Computed values

ZrNiPd2 (P4/mmm) was studied in r2SCAN, where its room-temperature resistivity equals 21.6 micro-ohm cm.
Within r2SCAN, LiZr3N4 (I4/mmm) is found to have a room-temperature resistivity of 23.5 micro-ohm cm.
tetragonal SrPtN (P4_2/mmc, no. 131) was studied in r2SCAN, where its room-temperature resistivity equals 4.9 micro-ohm cm.
Within r2SCAN, rhombohedral V2IrBe3 (R-3m, no. 166) is found to have a room-temperature resistivity of 39.3 micro-ohm cm.
hexagonal BaPtAs (P6_3/mmc, no. 194) was studied in PBEsol, where its room-temperature resistivity equals 71.1 micro-ohm cm.
tetragonal RbNa2 (P4/nmm, no. 129) was studied in r2SCAN, where its room-temperature resistivity equals 19.5 micro-ohm cm.
tetragonal SrPd2P2 (P4/mmm, no. 123) was studied in PBEsol, where its room-temperature resistivity equals 27.0 micro-ohm cm.
Within r2SCAN, hexagonal LaZn5 (P6/mmm, no. 191) is found to have a room-temperature resistivity of 31.1 micro-ohm cm.